Within r2SCAN meta-GGA, SrZnIn₃ (space group I4mm) is found to have a G-modulus of 28 GPa and an E-modulus of 71 GPa.